Simulation summary

| Compound | Space group | Case | Functional | net spin moment [μB per atom] |
|---|---|---|---|---|
| C2FeSc | Amm2 | - | GGA-PBEsol | 0.21 |
| Cu4LaMg2Sm | P-6m2 | +0.5% uniaxial strain along [0001] | optB88-vdW+U | 0.76 |